Simulation summary

Crystal & Space group & Case & Theory & Result \\
\hline
MgSnO & P4/mmm & - & r2SCAN+rVV10 & ρ_calc 5.70 g/cc; decomposition energy ΔEd (compound minus competing phases) 54 meV/atom; E_coh 4.67 eV atom⁻¹; density of states at the Fermi energy 0.17 per eV per atom \\
WAl2O6 & P4_2/mnm, #136 & no spin & r2SCAN+rVV10 & ρ_calc 6.44 g/cc; E_coh 6.57 eV atom⁻¹ \\
Pd3C2 & C2/m, #12 & - & r2SCAN meta-GGA & ρ_calc 8.85 g/cc; decomposition energy ΔEd (compound minus competing phases) 73 meV/atom; E_coh 5.43 eV atom⁻¹; density of states at the Fermi energy 0.55 per eV per atom \\
RbSmGaH7 & P-1 & - & r2SCAN meta-GGA & ρ_calc 3.96 g/cc; decomposition energy ΔEd (compound minus competing phases) 48 meV/atom \\